{"compound": "Td-WTe2", "system": "As_Te center (site 3 of 4), site fraction 1/16", "method": "SevenNet-l3i5 (machine-learned potential)", "remark": "doubtful: it includes the strain energy of another functional's geometry", "substitution energy E_sub [eV]": 0.39}
{"compound": "Ta5NbN6", "space_group": "Pm", "method": "r2SCAN", "average DOS within approximately ±0.4 eV of the Fermi level [states/eV per atom]": 0.102}
{"compound": "cubic Na3SbSe4", "system": "Sb_Na[0] center, supercell size: 32 atoms, reference: pure elements", "method": "PET-MAD-S 1.6+D3(BJ) (machine-learned potential)", "formation enthalpy [eV]": 3.04}
{"compound": "karrooite (MgTi2O5)", "space_group": "Cmcm", "system": "(001) surface plane, 10.1 Å thick film", "method": "WC", "calculated minimum vertical band gap [eV]": 2.436, "measured": "bulk MgTi2O5 (Cmcm): band gap 3.6 eV (298 K)"}
{"compound": "Sr3HfTa2O9", "space_group": "Cmmm", "method": "MACE-MPA-0 (machine-learned potential)", "G_Hill [GPa]": 73.79, "E_Hill [GPa]": 193.1, "highest Γ-point phonon frequency of the simulation cell [cm⁻¹]": 634.9, "VRH Poisson's ratio": 0.308, "longitudinal wave velocity of the polycrystalline aggregate [km/s]": 5.887, "speed of sound (shear waves, polycrystal) [km/s]": 3.100}
{"compound": "Cr3Si", "space_group": "Pm-3n", "method": "LAK", "average DOS within approximately ±0.4 eV of the Fermi level [states/eV per atom]": 0.633}
{"compound": "Mg2SiGeP4", "space_group": "I-4", "method": "GLLB-SC", "hole eff. mass (directional harmonic avg.) [m0]": 0.403}
{"compound": "10H-PbI2", "system": "two-dimensional crystal, 3L", "method": "PBEsol", "E_vac − E_CBM [eV]": 4.02}
{"compound": "RuCoSi2", "system": "(001) film, about 9 Å thick, with Pt for the outermost Ru", "method": "PBE", "WF [eV]": 4.76}
{"compound": "RhPt", "space_group": "R-3m", "system": "(10-10) surface plane, 6.3 Å thick film", "method": "PBE", "calculated bandgap energy [eV]": 0.00}
{"compound": "HfFe2", "space_group": "Fd-3m", "method": "r2SCAN", "average DOS within approximately ±0.4 eV of the Fermi level [states/eV per atom]": 0.462, "spin polarisation near the Fermi level [%]": -0.69, "largest local spin magnetic moment μ_spin [μ_B]": 2.462}
{"compound": "Ta2TiMoS8", "space_group": "Pmm2", "system": "V_Ta[0] center (site 2 of 2), supercell size: 24 atoms", "method": "optB88-vdW", "average DOS within approximately ±0.4 eV of the Fermi level [states/eV per atom]": 0.585}
{"compound": "Zn", "system": "(10-10) thin film, slab thickness of about 12 Å", "method": "PBE", "WF [eV]": 4.16}
{"compound": "Ba2ZrNbO6", "space_group": "Fm-3m", "system": "Zr_Ba[0] center, supercell size: 30 atoms, reference: pure elements", "method": "PBE", "formation enthalpy [eV]": 3.61}
{"compound": "WMo2S6", "space_group": "Cm", "system": "two-dimensional crystal, 1-layer-thick film", "method": "PBE", "E_vac − E_CBM [eV]": 3.94}
{"compound": "MgCdHgTe3", "space_group": "Imm2", "system": "(010) surface, 6.9 Å film", "method": "HSE06@PBE", "ionisation energy [eV]": 5.66}